Calculated properties

monoclinic ordered Zn₀.₅Hg₀.₅Se (Cm), [001] axis strained uniaxially by +1%
functional: GGA-PBEsol
lowest zone-center optical phonon frequency (negative if imaginary): 19.32 cm-1

rhombohedral Hg₃Zn₂S₄Te (R3m), lattice fixed to that of Cd₃Zn₂S₄Te
functional: r²SCAN
lowest zone-center optical phonon frequency (negative if imaginary): 17.04 cm-1

monoclinic Rb₂Cd₂SSe₂ (C2/m)
functional: r²SCAN
lowest zone-center optical phonon frequency (negative if imaginary): 33.14 cm-1
average high-frequency dielectric constant: 4.599
long-wavelength refractive index n∞ averaged over polarisation directions: 2.145

tetragonal Nb₆MoZn (I4/mmm)
functional: GGA-PBEsol
lowest zone-center optical phonon frequency (negative if imaginary): 103.5 cm-1
phonon contribution to the basal-plane electrical resistivity at 300 K: 44.05 μΩ-cm
e-ph resistivity at 300 K (I ∥ c): 58.26 μΩ-cm
electron-phonon coupling strength λ: 1.076
electron mean free path (EMFP) at 300 K: 2.059 nm

β-tungsten disilicide, uniaxial [112̄0] strain of +1.6%, laterally clamped
functional: r²SCAN
lowest zone-center optical phonon frequency (negative if imaginary): 155.1 cm-1

cubic SrMgIn₂ (Fm3̄m)
functional: LDA
lowest zone-center optical phonon frequency (negative if imaginary): 78.73 cm-1

cubic molybdenum dinitride (Fd3̄m)
functional: PET-MAD-S 1.6 (machine-learned potential)
lowest zone-center optical phonon frequency (negative if imaginary): -64.58 cm-1

hexagonal AlB₂N₃ (P6₃mc), biaxial ε∥ = -0.5%, (0001) plane
functional: r²SCAN
lowest zone-center optical phonon frequency (negative if imaginary): 128.9 cm-1
lattice thermal conductivity (κxx + κyy + κzz)/3 at 300 K: 101.4 W/(m·K)
phonon thermal conductivity perpendicular to the c-axis at 300 K: 119.0 W/(m·K)
c-axis κ_lat at 300 K: 66.29 W/(m·K)
mean κ_lat of the monoisotopic crystal at T = 300 K: 108.0 W/(m·K)

orthorhombic Sr₂AgAuCu₂Si₄ (C222)
functional: HSE
lowest zone-center optical phonon frequency (negative if imaginary): 60.28 cm-1

rhombohedral Ir₄P₄TeSe₃ (R3), lattice fixed to that of Ir₄As₄TeSe₃
functional: HSE
lowest zone-center optical phonon frequency (negative if imaginary): 115.9 cm-1

YNi2GeP (I4mm)
functional: LDA
lowest zone-center optical phonon frequency (negative if imaginary): 116.7 cm-1

rhombohedral Ti₂GaP (R3̄m)
functional: GGA-PBEsol
lowest zone-center optical phonon frequency (negative if imaginary): 157.6 cm-1

Ga2AlN3 (Cmc21)
functional: r²SCAN
lowest zone-center optical phonon frequency (negative if imaginary): 158.8 cm-1
lattice thermal conductivity (κxx + κyy + κzz)/3 at 300 K: 119.8 W/(m·K)
mean κ_lat of the monoisotopic crystal at T = 300 K: 127.1 W/(m·K)

tetragonal Cu₂CrS₄ (I4̄2m), pressurized to 2 GPa
functional: r²SCAN+rVV10
lowest zone-center optical phonon frequency (negative if imaginary): 99.51 cm-1

Zn3STe2 (P3m1)
functional: r²SCAN
lowest zone-center optical phonon frequency (negative if imaginary): 40.32 cm-1
lattice thermal conductivity (κxx + κyy + κzz)/3 at 300 K: 7.301 W/(m·K)
phonon thermal conductivity perpendicular to the c-axis at 300 K: 7.161 W/(m·K)
c-axis κ_lat at 300 K: 7.579 W/(m·K)
mean κ_lat of the monoisotopic crystal at T = 300 K: 7.493 W/(m·K)

NiAuCd2 (R3m)
functional: GGA-PBEsol
lowest zone-center optical phonon frequency (negative if imaginary): 47.81 cm-1